With AM05+U, we obtain for PtCoO2 (R-3m) an average DOS within approximately ±0.4 eV of the Fermi level of 0.205 states/eV per atom.